Computed values

r2SCAN gives the dilute limit of Si doping in Re3As7 [Im-3m, No. 229] (remark: it replaces As) a heat of solution ΔH_sol at the solubility limit of -0.25 eV and a volume difference relative to the pure host of -4.2 Å³ per solute atom. r2SCAN predicts that the dilute limit of Ru doping in δ-WC (remark: it replaces W) has a heat of solution ΔH_sol at the solubility limit of 0.83 eV and a volume difference relative to the pure host of -1.7 Å³ per solute atom.